Computed values

With PET-OMAD-S (machine-learned potential), we obtain for Si5Ge (space group P3m1) a formation energy of 0.01 eV/atom.